Computed values

| Compound | Theory | Remark | Relative stability of the Mn_Cu–V_Cu pair (energy above the most stable Mn state there) [eV] | Relative energy of the Mn interstitial or interstitialcy, referenced to the most stable Mn state there [eV] |
|---|---|---|---|---|
| Mn diffusion along the Σ9 (111)/(-1-15)[1-10] asymmetric tilt grain boundary in fcc Cu | PBEsol | the same calculation in r2SCAN missed its lab check; metastable, as the host can rebuild around the defect | 0.79 | 1.14 |